{"compound": "TiZrHfSe6", "system": "sheet, isotropic in-plane strain of +0.75%", "method": "LAK", "conduction band minimum below the vacuum level [eV]": 5.17}
{"compound": "BiSb5Te9", "system": "sheet", "method": "GGA-PBE", "conduction band minimum below the vacuum level [eV]": 4.40}
{"compound": "Sb2STe2", "system": "sheet", "method": "GGA-PBE", "remark": "doubtful", "conduction band minimum below the vacuum level [eV]": 4.74}
{"compound": "AlCl3", "system": "sheet", "method": "HSE06@PBE", "conduction band minimum below the vacuum level [eV]": 1.79}
{"compound": "Cd2SnBr6", "system": "sheet", "method": "LDA+U", "conduction band minimum below the vacuum level [eV]": 4.24}
{"compound": "GeBiInTe4", "system": "sheet", "method": "PBE0", "remark": "doubtful", "conduction band minimum below the vacuum level [eV]": 4.17}
{"compound": "As2Se3", "system": "sheet, uniaxially strained by -1.6% along a shortest lattice vector", "method": "GGA-PBEsol", "conduction band minimum below the vacuum level [eV]": 3.83}
{"compound": "WS2", "system": "sheet, isotropic in-plane strain of +3%", "method": "HSE06 hybrid DFT", "conduction band minimum below the vacuum level [eV]": 4.17}
{"compound": "InS", "system": "sheet", "method": "PBE+SOC", "conduction band minimum below the vacuum level [eV]": 4.10}
{"compound": "ordered MoS1.5Se0.5", "system": "sheet, isotropic in-plane strain of +1%", "method": "vdW-DF-cx", "remark": "doubtful", "conduction band minimum below the vacuum level [eV]": 4.49}
{"compound": "TiSnS4", "system": "sheet, on the lattice of ZrSnS4", "method": "PW91", "conduction band minimum below the vacuum level [eV]": 6.41}
{"compound": "ordered W0.5Mo0.5O3", "system": "sheet, isotropic in-plane strain of -1%", "method": "GGA-PBEsol", "remark": "doubtful", "conduction band minimum below the vacuum level [eV]": 7.81}
{"compound": "MoO2", "system": "sheet", "method": "GGA-PBE", "conduction band minimum below the vacuum level [eV]": 5.78}
{"compound": "Sb2S3", "system": "sheet, isotropic in-plane strain of -1%", "method": "PW91", "conduction band minimum below the vacuum level [eV]": 4.72}
{"compound": "BiSb5Se3Te6", "system": "sheet, +0.75% uniaxial strain along a shortest lattice vector", "method": "GGA-PBEsol", "conduction band minimum below the vacuum level [eV]": 4.47}
{"compound": "ZrSe2", "system": "sheet, uniaxial Δa/a_0 = +2.4% at fixed transverse dimensions, with a the shortest lattice vector", "method": "GGA-PBEsol", "conduction band minimum below the vacuum level [eV]": 5.17}
{"compound": "GeSb2Se2Te2", "system": "sheet, isotropic in-plane strain of +0.75%", "method": "GGA-PBEsol", "remark": "doubtful", "conduction band minimum below the vacuum level [eV]": 5.36}
{"compound": "InTaPCl", "system": "sheet, isotropic in-plane strain of +3%", "method": "DFT-LDA", "remark": "doubtful", "conduction band minimum below the vacuum level [eV]": 4.28}
{"compound": "BP", "system": "sheet", "method": "WC", "conduction band minimum below the vacuum level [eV]": 4.29}
{"compound": "ordered ReSe1.5S0.5", "system": "sheet", "method": "GGA-PBE", "remark": "doubtful", "conduction band minimum below the vacuum level [eV]": 3.86}
{"compound": "PtS2", "system": "sheet", "method": "HSE06 hybrid DFT", "conduction band minimum below the vacuum level [eV]": 4.33}
{"compound": "InSbSe2Te", "system": "sheet, with the lattice vectors of BiSbSe2Te", "method": "HSE06 hybrid DFT", "remark": "doubtful", "conduction band minimum below the vacuum level [eV]": 4.92}
{"compound": "Sn3MgO4", "system": "sheet", "method": "GGA-PBE", "remark": "doubtful", "conduction band minimum below the vacuum level [eV]": 2.66}
{"compound": "GeSb2Se4", "system": "sheet, isotropic in-plane strain of +1.5%", "method": "r2SCAN meta-GGA", "remark": "doubtful", "conduction band minimum below the vacuum level [eV]": 5.82}
{"compound": "PdTe2", "system": "sheet, +2% biaxial strain in its plane", "method": "optB88-vdW", "conduction band minimum below the vacuum level [eV]": 4.14}
{"compound": "ordered In0.375Ga0.625Se", "system": "sheet", "method": "GGA-PBE", "remark": "doubtful", "conduction band minimum below the vacuum level [eV]": 3.80}
{"compound": "MoSe2", "system": "sheet, uniaxial strain of +2.4% in the sheet plane, transverse to the shortest primitive vector, no Poisson relaxation", "method": "rSCAN", "conduction band minimum below the vacuum level [eV]": 4.27}
{"compound": "WSSe", "system": "sheet, isotropic in-plane strain of +0.75%", "method": "GGA-PBEsol", "remark": "doubtful", "conduction band minimum below the vacuum level [eV]": 4.12}
{"compound": "GeBi2Te4", "system": "sheet", "method": "GGA-PBEsol", "remark": "doubtful", "conduction band minimum below the vacuum level [eV]": 4.42}
{"compound": "TiS2", "system": "sheet, with the lattice vectors of TiSe2", "method": "RPBE", "conduction band minimum below the vacuum level [eV]": 5.62}
{"compound": "GaSe", "system": "sheet, isotropic in-plane strain of -0.8%", "method": "HSE06@PBE", "conduction band minimum below the vacuum level [eV]": 3.20}
{"compound": "SnO", "system": "sheet", "method": "DFT-LDA", "conduction band minimum below the vacuum level [eV]": 2.74}